Calculated properties

* one N adatom on adsorbate-free anatase TiO2(101): DFT (PBEsol) (remark: the same calculation in r2SCAN+rVV10 missed its lab check on barriers) E_a for hopping along the second-fastest diffusion direction 2.712 eV